{"formula": "trigonal MnTlAsI6(11-20) slab", "sg": "No. 149", "case": "7.3 Å film", "xc": "r2SCAN", "remark": "doubtful: it includes the strain energy of another functional's geometry", "surface energy σ [J/m^2]": 0.05}
{"formula": "tetragonal IrMnHf2(1 1 0) slab", "sg": "No. 123", "case": "4.5 Å film", "xc": "PBEsol+SOC", "remark": "doubtful: it includes the strain energy of another functional's geometry", "surface energy σ [J/m^2]": 2.18}
{"formula": "Ti4TaAl5", "sg": "P2/m", "case": "(110) surface, 10.3 Å film", "xc": "PET-OMat-S (machine-learned potential)", "surface energy σ [J/m^2]": 1.97}
{"formula": "orthorhombic Au2GeSb(0 0 1) slab", "sg": "No. 59", "case": "14.8 Å film", "xc": "r2SCAN", "surface energy σ [J/m^2]": 0.32}
{"formula": "cubic Zn2PtZr(1 1 0) slab", "sg": "No. 216", "case": "6.7 Å film", "xc": "LDA", "remark": "doubtful: it includes the strain energy of another functional's geometry", "surface energy σ [J/m^2]": 2.10}
{"formula": "Rb4KF5", "sg": "I4/m", "case": "(110) surface, 12.4 Å film", "xc": "SCAN+rVV10", "remark": "doubtful: it includes the strain energy of another functional's geometry", "surface energy σ [J/m^2]": 0.37}
{"formula": "Hf3N", "sg": "P6322", "case": "(11-20) surface, 8.3 Å film", "xc": "PBEsol", "surface energy σ [J/m^2]": 2.78}
{"formula": "trigonal ScBN2(11-20) slab", "sg": "No. 156", "case": "4.6 Å film", "xc": "HSE06", "surface energy σ [J/m^2]": -0.39}